{"formula": "KNO3", "sg": "R3m", "xc": "r²SCAN", "electrons per atom (filled shells, K 3p)": 6.0, "band centre from the valence band top (filled shells, K 3p) [eV]": -11.40, "electrons per atom (filled shells, N 2p)": 1.8, "band centre from the valence band top (filled shells, N 2p) [eV]": -7.76, "electrons per atom (filled shells, O 2p)": 4.5, "band centre from the valence band top (filled shells, O 2p) [eV]": -3.08}
{"formula": "trigonal NaLiNbBr6", "sg": "P-31c", "xc": "r2SCAN+rVV10", "electrons per atom (filled shells, Nb 4d)": 3.6, "electrons per atom (filled shells, Br 4p)": 5.4, "band centre from the valence band top (filled shells, Br 4p) [eV]": -3.28}
{"formula": "tetragonal Sc4ZnIn3", "sg": "P4/mmm", "xc": "r²SCAN", "electrons per atom (filled shells, In 5p)": 2.5, "band centre from the Fermi level (filled shells, In 5p) [eV]": -2.59}
{"formula": "orthorhombic HfMn10Si2", "sg": "Cmcm", "xc": "r²SCAN", "electrons per atom (filled shells, Hf 5d)": 3.2, "band centre from the Fermi level (filled shells, Hf 5d) [eV]": -2.29, "electrons per atom (filled shells, Mn 3d)": 5.7, "band centre from the Fermi level (filled shells, Mn 3d) [eV]": -2.83, "electrons per atom (filled shells, Si 3p)": 3.4, "band centre from the Fermi level (filled shells, Si 3p) [eV]": -4.22}
{"formula": "MoCrRh6", "sg": "P4/mmm", "xc": "r²SCAN", "electrons per atom (filled shells, Mo 4d)": 5.0, "band centre from the Fermi level (filled shells, Mo 4d) [eV]": -3.29, "electrons per atom (filled shells, Cr 3d)": 4.9, "band centre from the Fermi level (filled shells, Cr 3d) [eV]": -2.15, "electrons per atom (filled shells, Rh 4d)": 8.2, "band centre from the Fermi level (filled shells, Rh 4d) [eV]": -3.13}
{"formula": "tetragonal SrMg2PtIn", "sg": "I4mm", "xc": "r²SCAN", "electrons per atom (filled shells, Pt 5d)": 9.5, "band centre from the Fermi level (filled shells, Pt 5d) [eV]": -3.08, "electrons per atom (filled shells, In 5s)": 1.6, "band centre from the Fermi level (filled shells, In 5s) [eV]": -5.53, "electrons per atom (filled shells, In 5p)": 3.0, "band centre from the Fermi level (filled shells, In 5p) [eV]": -1.86}
{"formula": "In2S5", "sg": "C2/c", "xc": "r2SCAN+rVV10", "electrons per atom (filled shells, In 5s)": 1.0, "band centre from the valence band top (filled shells, In 5s) [eV]": -6.29, "electrons per atom (filled shells, In 5p)": 1.5, "electrons per atom (filled shells, S 3p)": 4.4, "band centre from the valence band top (filled shells, S 3p) [eV]": -3.11}
{"formula": "Sc3Zn3Ga", "sg": "Imm2", "xc": "r²SCAN", "electrons per atom (filled shells, Ga 4p)": 3.0, "band centre from the Fermi level (filled shells, Ga 4p) [eV]": -2.63}
{"formula": "tetragonal MnRh6Ga", "sg": "P4/mmm", "xc": "r²SCAN", "electrons per atom (filled shells, Ga 4p)": 2.2, "band centre from the Fermi level (filled shells, Ga 4p) [eV]": -4.02}
{"formula": "tetragonal Zr4TiIn3", "sg": "I4/mmm", "xc": "r²SCAN", "electrons per atom (filled shells, In 5p)": 2.4, "band centre from the Fermi level (filled shells, In 5p) [eV]": -2.51}
{"formula": "orthorhombic ScAsTe", "sg": "Pnma", "xc": "r²SCAN", "electrons per atom (filled shells, Sc 3d)": 1.8, "band centre from the valence band top (filled shells, Sc 3d) [eV]": -2.56, "electrons per atom (filled shells, As 4s)": 1.7, "band centre from the valence band top (filled shells, As 4s) [eV]": -11.00, "electrons per atom (filled shells, As 4p)": 3.5, "band centre from the valence band top (filled shells, As 4p) [eV]": -3.55}
{"formula": "Ag2MgSbS4", "sg": "I-4", "xc": "r2SCAN+rVV10", "electrons per atom (filled shells, Ag 4d)": 9.8, "band centre from the Fermi level (filled shells, Ag 4d) [eV]": -3.76, "electrons per atom (filled shells, Sb 5s)": 1.7, "band centre from the Fermi level (filled shells, Sb 5s) [eV]": -9.82, "electrons per atom (filled shells, Sb 5p)": 2.3, "electrons per atom (filled shells, S 3p)": 4.9}